Simulation summary

According to DFT-HSE06, Pr(SH)<sub>2</sub>Br (P2<sub>1</sub>/m) (remark: 4f levels left out) has a calculated direct band gap of 3.54 eV and a calculated electronic band gap E<sub>g</sub> with SOC included of 3.51 eV.

At the DFT-r2SCAN level, Ag4HgP12 (P21/c) shows a formation energy per atom of -0.02 eV/atom.

At the r2SCAN+rVV10 level, Ag3NbSe4 (P-43m) shows a K<sub>0</sub> of 25 GPa.

According to DFT-HSE06, titanium(II) selenide (TiSe) (P6<sub>3</sub>mc) has a magnetic moment of 0.00 μB/atom.

According to DFT-r2SCAN, VTc<sub>7</sub> (P-6m2) has a mean atomic volume of 14.2 Å^3/atom.

According to DFT-HSE06, Cu<sub>2</sub>CdO<sub>4</sub> (P2/c) has a calculated direct band gap of 2.09 eV.

According to DFT-HSE06, zinc-blende ZnSe (F-43m) (remark: or more) has a minimum vertical separation between the two lowest conduction bands near the CBM (HSE06) of 3 eV.

At the optB86b-vdW level, cadmium pertechnetate (CdTc<sub>2</sub>O<sub>8</sub>) (P-3m1) shows a mass per unit volume of 4.22 g/cm³ and a decomposition energy ΔE<sub>d</sub> (compound minus competing phases) of -108 meV/atom.